Computed values

compound; space group; theory; CBM effective mass [m₀]
ordered In0.2Al0.8P0.2Sb0.8; #82; TASK; 0.30